Formula & Symmetry & Case & Theory & Remark & Result \\
\hline
CsKVF$_{2}$Br$_{4}$ & I$\bar{4}$m2, #119 & - & DFT (r2SCAN) & - & hole mass (harmonic mean over directions) 4.075 m_e; largest spin moment on one atom 0.984 μB \\
Co2Pt & P-3m1 & -1% biaxial strain in the (0001) plane & PBEsol+SOC & - & magnetic moment 1.20 μB per atom \\
CuHgAlTe3 & Cm & - & r2SCAN+SOC & - & electron effective mass 0.07 electron masses \\
CsKAs$_{3}$ & Fmmm, #69 & - & DFT (r2SCAN) & - & hole mass (harmonic mean over directions) 0.511 m_e \\
MnFe$_{3}$Al$_{2}$ & P$\bar{3}$m1, #164 & - & SevenNet-l3i5 (machine-learned potential) & - & volume 11.6 Å³ per atom \\
MnInSi & Pnma, #62 & - & DFT (r2SCAN) & doubtful & electron effective mass 1.29 electron masses \\
Co$_{3}$Ni$_{2}$ & P$\bar{3}$m1, #164 & - & BEEF-vdW & - & density of states within about 0.2 eV of the Fermi level 1.120 states/eV per atom; spin polarisation near the Fermi level -73.85 %; largest spin moment on one atom 1.662 μB \\
Pb$_{4}$Ge$_{7}$C$_{5}$ & Pm, #6 & P = 10 GPa & TM & - & density of states within about 0.4 eV of the Fermi level 0.270 states/eV per atom \\
PdAg$_{3}$ & P6$_{3}$/mmc, #194 & - & DFT (PBEsol) & - & volume 16.1 Å³ per atom \\
Ni$_{5}$B$_{2}$ & Cmmm, #65 & - & SevenNet-0 (machine-learned potential) & - & bulk modulus 196 GPa \\
CdZnTe$_{2}$ & Pna2$_{1}$, #33 & -2.4% [001] uniaxial strain & hybrid DFT (HSE06) & - & calculated smallest direct gap 1.908 eV \\
AuAgBr$_{5}$ & C2/m, #12 & (100)-plane biaxial strain: -1.6% & r2SCAN+D3(BJ) & - & calculated band gap 0.00 eV \\